First-principles data

Crystal; Space group; Case; Functional; Result
Ca2HfSc3Ir4; C222; -; MACE-MPA-0 (machine-learned potential); V/N 22 Å^3/atom
TiTa4Mo; F-43m; -; TPSS; near-Fermi-level density of states (DOS, window half-width ≈ 0.2 eV) 1.308 states/eV per atom
La6Sn3Se2; I4/mmm; -; PBEsol; V/N 35 Å^3/atom
Ba2PbZr3O9; C2; +2.4% biaxial strain in the (100) plane; LDA; direction-averaged hole mass m_h (harmonic mean) 1.436 m0